First-principles data

With PBE hop and exchange barriers with kinetic Monte Carlo, we obtain for Rh(100) homoepitaxy at 570 K and a deposition rate of 0.05 ML/s a fraction of atoms incorporated into the seed layer by exchange of 0.0 %.

With PBE hop and exchange barriers with kinetic Monte Carlo, we obtain for Pd on Rh(100), at 450 K and 0.125 ML/s a fraction of atoms incorporated into the seed layer by exchange of 0.0 %.

With PBE hop and exchange barriers with kinetic Monte Carlo, we obtain for Pd on Pd(100), at 350 K and 0.003 ML/s a fraction of atoms incorporated into the seed layer by exchange of 0.0 %.

Calculations on Al on Al(100), at 230 K and 100 ML/s with PBE hop and exchange barriers with kinetic Monte Carlo yield a fraction of atoms incorporated into the seed layer by exchange of 0.0 %.

Calculations on copper deposited on the (100) surface of palladium at 345 K and 0.001 monolayers per second with PBE hop and exchange barriers with kinetic Monte Carlo yield a fraction of atoms incorporated into the seed layer by exchange of 0.8 %.